DFT results

Calculations on CuVO3 (space group R-3c) with DFT (r2SCAN) yield a formation energy from the elements of -1.80 eV per atom.
With DFT (r2SCAN), we obtain for GeO2 (space group Fd-3m) a net magnetization of 0.00 μB per atom.
Calculations on Mn3CoP3 (space group P4/nmm) with r2SCAN+rVV10 yield a net magnetization of 0.00 μB per atom.
Calculations on Ni12OsTa7Te12 (space group P2/m) with r2SCAN+rVV10 yield a ρ_calc of 9.76 g/cm^3, an energy relative to the most stable decomposition products of 65 meV atom⁻¹, an atomisation energy per atom of 5.21 eV per atom and an electronic density of states at the Fermi level N(EF) of 0.45 per eV per atom.
Calculations on Mn2NiCu (space group I4/mmm) with DFT (r2SCAN) yield a maximum local magnetic moment of 3.63 μ_B, a saturation magnetization of 0.00 T, a magnitude of the spin polarization at the Fermi level of 0.00 % and an energy advantage of parallel spin alignment over the best alternative arrangement of -14 meV per magnetic atom.
With r2SCAN+U, we obtain for LiFe(SO4)F (space group P1) a V/N of 11.1 Å³ per atom.
Calculations on Sc3InSe4 (space group Pm) with r2SCAN+rVV10 yield a ρ_calc of 5.07 g/cm^3, an energy relative to the most stable decomposition products of 24 meV atom⁻¹, an atomisation energy per atom of 4.97 eV per atom and an electronic density of states at the Fermi level N(EF) of 0.29 per eV per atom.
Calculations on MgMn2MoO6 (space group Ibca) with r2SCAN+U yield a maximum local magnetic moment of 3.53 μ_B, a saturation magnetization of 1.06 T, a magnitude of the spin polarization at the Fermi level of 100 % and an energy advantage of parallel spin alignment over the best alternative arrangement of 15 meV per magnetic atom.